| Compound | Space group | Case | Functional | Remark | Result |
|---|---|---|---|---|---|
| monoclinic Sr2Hf3O8 | C2/m | at 3 GPa | r2SCAN | - | d_max from Hf to its first coordination shell 2.203 Å; relative volume change -2.435 % |
| orthorhombic HfZrO4 | Cmmm | +1.5% biaxial strain in the (100) plane | r2SCAN | - | d_max from Hf to its first coordination shell 2.116 Å; (100) out-of-plane strain -0.600 % |
| ferroelectric orthorhombic HfO2 | - | at 2.5 GPa | r2SCAN | - | d_max from Hf to its first coordination shell 2.214 Å; relative volume change -1.054 % |
| orthorhombic HfAl5 | Cmmm | -1% uniaxial strain along [001] | r2SCAN | - | d_max from Hf to its first coordination shell 2.914 Å; avg. transverse strain εT 0.375 % |
| β-HfMo2O8 | C2/c | +2% biaxial strain in the (001) plane | HSE06 | - | d_max from Hf to its first coordination shell 2.369 Å; (001) out-of-plane strain -1.455 % |
| orthorhombic HfZr2Co3Zn3In3 | Imm2 | - | r2SCAN | - | d_max from Hf to its first coordination shell 2.736 Å |
| orthorhombic SrHfO3 | Cmcm | +3% biaxial strain in the (010) plane | r2SCAN | - | d_max from Hf to its first coordination shell 2.134 Å; (010) out-of-plane strain -1.878 % |
| orthorhombic Hf2ZrTiO8 | Cmm2 | +2.4% biaxial strain in the (001) plane | r2SCAN | - | d_max from Hf to its first coordination shell 2.147 Å; (001) out-of-plane strain -1.380 % |
| orthorhombic HfGe2 | Cmcm | - | r2SCAN | - | d_max from Hf to its first coordination shell 3.127 Å |
| orthorhombic Hf2AlSi2 | Immm | +1.6% biaxial strain in the (010) plane | r2SCAN | - | d_max from Hf to its first coordination shell 3.431 Å; (010) out-of-plane strain -1.580 % |
| Hf3TiIr4 | Imm2 | -1% biaxial strain in the (100) plane | r2SCAN | - | d_max from Hf to its first coordination shell 3.489 Å; (100) out-of-plane strain 0.682 % |
| monoclinic HfSe3 | P21/m | +0.75% uniaxial strain along [010] | r2SCAN+D3(BJ) | - | d_max from Hf to its first coordination shell 2.872 Å; avg. transverse strain εT -0.144 % |
| monoclinic Mg6Hf2ZrIn3 | C2/m | at 4 GPa | r2SCAN | - | d_max from Hf to its first coordination shell 3.072 Å; relative volume change -4.901 % |
| monoclinic Na2CaHfTe4 | P2/m | at 2 GPa | HSE06 | - | d_max from Hf to its first coordination shell 2.926 Å; relative volume change -5.671 % |
| orthorhombic Hf3TaN4 | Pmm2 | +2.25% uniaxial strain along [100] | r2SCAN | - | d_max from Hf to its first coordination shell 2.294 Å; avg. transverse strain εT -0.460 % |
| C49 HfSi2 | Cmcm | at 16 GPa | r2SCAN | - | d_max from Hf to its first coordination shell 2.838 Å; relative volume change -9.516 % |
| monoclinic K2PbHfTe4 | P2/m | at 0.5 GPa | HSE06 | - | d_max from Hf to its first coordination shell 2.959 Å; relative volume change -1.685 % |
| Hf3SnO8 | I-42m | +3.6% biaxial strain in the (001) plane, other dimensions held | r2SCAN | doubtful: the result may have an error that comes from the set-up or the analysis | d_max from Hf to its first coordination shell 2.306 Å |
| monoclinic Ca2HfZrSbP3 | Pm | +1% biaxial strain in the (001) plane | r2SCAN | - | d_max from Hf to its first coordination shell 2.891 Å; (001) out-of-plane strain -0.786 % |
| orthorhombic HfZrCo2Zn | Imm2 | - | r2SCAN | - | d_max from Hf to its first coordination shell 3.344 Å |
| orthorhombic HfNbTa2Ge2 | Cmcm | - | r2SCAN | - | d_max from Hf to its first coordination shell 2.769 Å |